Calculated properties

Compound  Space group  Functional  Lowest optical phonon at the zone centre (negative if imaginary) [cm⁻¹]
Hf2Ir5Mn  Amm2  PET-OMat-S (machine-learned potential)  68.47
ZnSiN2 (zinc silicon nitride)  P-6m2  DFT-LDA  -232.9
TaHf2S2Se4  Cm  rVV10  58.05
Co2Ga3  P-4c2  SevenNet-0 (machine-learned potential)  -42.32